| compound | method | energy relative to the starting structure [eV] |
|---|---|---|
| SiC: 4H-SiC with 2 N and 1 H added, and 3 C removed, in charge state +1, structure 2debac | r²SCAN | -0.72 |